Calculated properties

ordered CuS₀.₅Te₀.₅ (I-42d), neutral missing sulfur atom, 32-atom cell, from the pure elements
functional: r2SCAN meta-GGA
formation energy: 1.70 eV

In₅PtZr (P4/mmm), neutral native indium interstitial, 28-atom cell, from the pure elements
functional: HSE06 hybrid DFT
remark: doubtful: it includes the strain energy of another functional's geometry
formation energy: 2.42 eV

Hg3Zn5S5Se3 (P3m1), neutral Se vacancy (next to 4 Zn), 48-atom cell, from the pure elements
functional: PET-OMat-S (machine-learned potential)
formation energy: 3.37 eV

LaV2Si2C (P4/mmm), neutral V vacancy, 24-atom cell, from the pure elements
functional: r2SCAN meta-GGA
remark: doubtful: the cells may be in different spin or electronic states, so their differences needn't come from the stated change
formation energy: 3.54 eV